DFT results

[LAK on r2SCAN geometries] amorphous multicomponent oxide with In, Ga and Zn cations in a mole ratio of 1:1:2, O atom (of those within 4 Å) whose 1s level changes most at an O vacancy (charge 0) (remark: such values missed their lab check; a learned potential made the glass; some sites may ionize in a larger cell; some sites aren't minima in HSE06; some sites include a lasting rearrangement of the glass): size of the quadrupole coupling C_Q of ¹⁷O (mean over the 3 sites where it's bonded to 1 In, 1 Ga and 1 Zn) = 4.69 MHz, size of the quadrupole coupling C_Q of ¹⁷O (mean over the 7 sites where it's bonded to 1 In, 1 Ga and 2 Zn) = 2.71 MHz
[B3LYP-D4/C-PCM] the aqueous cleavage of the Hf-O bond of Hf(OSiH3)2(OH)-OSiH3 (a cluster model of a silicate of Hf) by HF, 3 further explicit waters, etchant at 1 mol/L, a path on which the metal first binds the new group (remark: this method missed its lab check; the metal has fewer neighbors than in many solids, so may react far more easily than its film; the metal may hold too few waters; ωB97M-V's barriers on metals are below measured ones; forms with a further bridge, which can be much lower, were left out): Gibbs energy rise at 25 °C (between the two points that set ωB97M-V's barrier) = 69.1 kJ/mol
[r2SCAN ΔSCF on r2SCAN+rVV10 geometries] pristine GaAs (110) facet, surface Ga atom (bonded to 3 As, and to N of the adsorbate; 0.2 Å below the adsorbate-free surface's top heavy atom) beside intact adsorbed SiH(NMe2)3, adsorbed at an areal density of 0.74/nm² (remark: its lab check passed, but had no case like this; its calibration, in a metal, may not carry over): core-level Ga 2p3/2 binding energy (from the vacuum level of the adsorbate-free surface, calibrated to one measured line) = 1121.90 eV
[optB88-vdW//rev-vdW-DF2] reaction CoCp2* → Co(cyclo[CCHCHCHCH])(Cp)* + H* on Co/Si-terminated CoSi(100) precovered with 10.2 H per nm², surface cell area 1.56 nm² (remark: the same calculation in rev-vdW-DF2 missed its lab check on clean surfaces' barriers; it binds differently on the clean surface): energy of the transition state less that on the clean surface, both relative to the gas = 0.44 eV
[r2SCAN ΔSCF on r2SCAN+rVV10 geometries] fluorinated wurtzite ZnO(10-10) (F coverage 11.9 nm⁻²), C atom (bonded to O and 2 C; one of 2 alike) of intact adsorbed hexafluoroacetylacetone (enol), adsorbed at an areal density of 0.75/nm² (remark: not checked against measurements; the surface is metastable, as it has a lower form; at best metastable, as a reacted form is lower; a bond of the surface opens; less sure, as electrons probably drifted into a level that the hole pulls down): core-level C 1s binding-energy shift (relative to C bonded to O and 2 C in gaseous Hhfac, a mean over 2 such atoms) = -0.02 eV, final-state (screening) part of the C 1s shift (relative to C bonded to O and 2 C in gaseous Hhfac, a mean over 2 such atoms) = -1.39 eV
[r²SCAN] O interstitial near the amorphous Al2O3/bixbyite In2O3(001) interface, 7.5 Å into the bixbyite In2O3 from interface 1, bonded to 1 In + 2 O at charge +2, bonded to 4 In at charge -2 (remark: one site in one model; the defect moves or rebonds away from this site; its depth differs with its charge; the same calculation in HSE06 missed its lab check): effective correlation energy U (charge -1) = -0.43 eV
[RPBE] lattice diffusion of Y in fcc Rh (remark: the same calculation in r2SCAN missed its lab check): energy of the substitutional Y above the most stable state of Y there = 0.00 eV, energy of the pair of substitutional Y and a vacancy on Rh sites above the most stable state of Y there = 1.24 eV
[r2SCAN-D4//ωB97X-D3(BJ)] gas-phase ion-pair formation e⁻ + S(OiPr)2 → S(OiPr)⁻ + OiPr⁺ (rearranged) + e⁻ (remark: not checked against measurements): thermochemical threshold energy at 0 K = 6.72 eV
[RPBE//rev-vdW-DF2] CH2NH(ads) → CH2N(ads) + H(ads) on Al/Cu-terminated θ-CuAl2(101): activation barrier from the adsorbed reactant = 1.51 eV, energy of the transition state relative to the gas-phase reactant = 0.55 eV
[GGA-PBEsol] (101)-oriented alpha-cristobalite SiO2 with 4.9 Q3 Si-OH surface sites per nm², band of the bend of OH bonded to Hf and Si (mixed with the Si-O stretch of OH bonded to Si; bend of OH bonded to Si; the higher in wavenumber of 2 such; 2 modes per cell) at the reacting site before the step Hf-O-H* + HfCl4 → Hf-O-HfCl3* + HCl (earlier: HfCl4 binds at O-H and loses Cl as HCl, then H2O replaces the grafted group's Cl with OH, releasing HCl (three times)), cell area 1.6 nm² (remark: not checked against measurements; rough, from few k-points): infrared intensity (per cell, summed over both in-plane directions) = 360 km/mol
[r2SCAN+rVV10] pristine monoclinic WO3(001) slab after adding 1.8 HCl per nm² as adsorbate, 1.08 nm² surface cell: shift of the vacuum level from the unmodified surface (against the potential deep in the slab) = 0.04 eV
[HSE] Si vacancy near the SiO2/Si(111) interface, at a depth of 4.7 Å in the Si from interface 2, site bound to 4 Si, Fermi energy at the Si valence band edge, Si as reference state (remark: one site in one model; not checked against measurements): formation energy (charge +1) = 3.70 eV, formation energy (charge 0) = 3.60 eV, formation energy (charge -1) = 4.45 eV, formation energy (charge -2) = 5.78 eV
[DD-PBE0 on HSE06 geometries] HfZrO4 in Pc, Y on Hf's site next to Y on Zr's site, polar orthorhombic phase, Hf and Zr in alternate (001) planes, charge -1, spin 1/2, about C1 symmetry, nucleus: Hf with 7 O at 2.05 to 2.21 Å, 2.16 Å from the atom with the most spin (remark: this charge is never the stable one): net spin on the atom (in its Voronoi cell) = -0.017 electrons
[HISS] an O vacancy in amorphous In-Al oxide (In:Al = 2:1), 10 sampled sites that can trap electrons, Fermi level at the conduction band minimum (remark: a learned potential made the glass; not checked against measurements): share of sites whose stable charge is 0 = 60 %, share of sites whose stable charge is +2 = 40 %
[r2SCAN+rVV10] zero-bias junction of w-Ga0.67Sc0.33N(0001) with Al-terminated NiAl(001) on both sides, 8 cation planes thick, ordered alloy with zigzag chains of the rarer cation, CsCl-type NiAl strained to fit the film, abrupt single-domain model, at the interface that the polarization points toward (remark: not checked against measurements): areal density of contacts from the film's Ga to the electrode's Al = 7.0 per nm², shortest length of contacts from the film's Ga to the electrode's Al = 2.57 Å, mean length of contacts from the film's Ga to the electrode's Al = 2.67 Å, areal density of contacts from the film's Sc to the electrode's Al = 4.7 per nm², shortest length of contacts from the film's Sc to the electrode's Al = 2.95 Å, mean length of contacts from the film's Sc to the electrode's Al = 3.05 Å
[r²SCAN] amorphous In-Ga oxide (In:Ga = 2:1), O atom (bonded to 2 In and 1 Ga; 2.50 Å from the defect) at an O vacancy holding one H (charge -1; as H on metal; the missing O was bonded to 2 In and 1 Ga; nearest metals Ga at 1.9 Å, In at 2.1 Å, In at 2.3 Å, In at 3.2 Å and Ga at 3.3 Å) (remark: such values missed their lab check; a learned potential made the glass; metals trap two of the electrons, and in HSE06 such forms are almost never as stable as charge +1; the sign means little, as η is near 1): quadrupole coupling C_Q of ¹⁷O = 3.16 MHz, field-gradient asymmetry η = 0.98
[rev-vdW-DF2] decomposition of Si3H8* into SiH3SiH2SiH2* and H* over Si-terminated C54 TiSi2(111) with N(CH3)2 preadsorbed at 3.7 × 10¹⁴ cm⁻², surface cell area 1.36 nm² (remark: the surface itself rearranges; the layer rearranges into a higher form than its reference, and a lower one may exist): Si-H distance in the transition state (breaking bond) = 1.94 Å, magnitude of the transition state's imaginary frequency (rigid slab) = 639 cm-1, net Bader charge on the adsorbate in the transition state = -0.98 e, zero-point correction to the forward barrier = -0.12 eV
[r2SCAN+rVV10] wurtzite Al0.75Sc0.25N co-doped with Ca (8.33% of cation sites) and Ti (8.33% of cation sites), zero stress, single Al28Sc12Ti4Ca4N48 SQS, homogeneous polarization switching via the nonpolar h-BN-like phase (remark: not checked against measurements): switching barrier = 86.5 meV per formula unit, energy of the reversed state relative to the start, with the dopants left in place = 19.1 meV per formula unit, spontaneous polarization (half the charge switched along c) = 106.5 μC/cm²
[r²SCAN] polar orthorhombic (Pca21) Hf0.5Zr0.5O2 with Gd on 12.5% of the cation sites and compensating vacancies on 3.12% of the O sites, (111) film at +2% biaxial strain, one quasi-random Hf14Zr14Gd4O62 cell, uniform polarization reversal with oxygen crossing the cation planes, through Pbcm (remark: the same calculation in r2SCAN+rVV10 missed its lab check; the polar phase is strongly distorted; real films switch at far lower fields): intrinsic coercive field from the path's steepest slope (forward) = 21.4 MV/cm, intrinsic coercive field from the path's steepest slope (backward) = 30.3 MV/cm
[r2SCAN on HSE06 geometries] rutile titanium dioxide, mercury-for-titanium substitution (HgTi), charge -1, spin 1/2, about Ci symmetry, nucleus: Hg with 6 O at 2.11 to 2.31 Å, part of the defect and with the most spin (remark: this charge is never the stable one; the isotropic part lacks core polarization): isotropic ¹⁹⁹Hg hyperfine coupling a = -1023 MHz, axial ¹⁹⁹Hg hyperfine coupling b (A∥ = a + 2b) = -117 MHz
[LAK on r2SCAN geometries] amorphous In-Zn oxide (In:Zn = 1:2), O atom (bonded to 1 In and 3 Zn; to 2 In and 2 Zn without the defect; 2.64 Å from the defect) at interstitial H (charge -1; as a hydroxyl; nearest metals Zn at 2.2 Å, Zn at 2.4 Å, Zn at 2.5 Å, In at 2.7 Å and In at 2.7 Å) (remark: such values missed their lab check; a learned potential made the glass; metals trap two of the electrons, and in HSE06 such forms are almost never as stable as charge +1; includes a lasting rearrangement of the glass): quadrupole coupling C_Q of ¹⁷O = 2.96 MHz
[HSE] interstitial oxygen near the interface between amorphous HfO2 and the underlying amorphous Al2O3, charge-dependent bonding (+2: 3 Hf + 1 O, -2: 4 Hf), 5.8 Å within a-HfO2 from interface 1 (remark: one site in one model): net spin moment (charge state +1) = 1 μB, length of the O atom's shortest bond, to O (charge state +1) = 1.287 Å, intrinsic atomic orbital (IAO) charge of the O atom (charge state +1) = -0.22 e, largest Hirshfeld spin of one atom, on O (charge state +1) = 0.52 μB
[r²SCAN] substitutional Al on W sites at the (112)[1-10] symmetric tilt grain boundary of C11b-WSi2, 1 solute atom per 0.82 nm² (remark: not checked against measurements): free-surface segregation energy from a substitutional site in bulk WSi2 (negative if bound) (solute at its most stable site on either fracture surface) = -3.12 eV
[r2SCAN ΔSCF] amorphous In-Ga-O with In:Ga = 3:1, In atom (with a share of the trapped electrons; neighbours O at 2.12, 2.15, 2.19 and 2.23 Å; nearest metal In at 2.91 Å; 5.06 Å from the defect) at an O vacancy holding one H (charge -1; as H on metal; the missing O was bonded to 3 In and 1 Ga; nearest metals In at 1.9 Å, In at 2.0 Å, Ga at 2.1 Å, In at 2.7 Å and Ga at 3.7 Å) (remark: not checked against measurements; a learned potential made the glass; it may ionize in a larger cell; metals trap two of the electrons, and in HSE06 such forms are almost never as stable as charge +1; without the cell's charged background, about 0.2 eV higher per unit of positive charge): core-level In 3d binding-energy shift (relative to its element's mean in the defect-free film) = -0.24 eV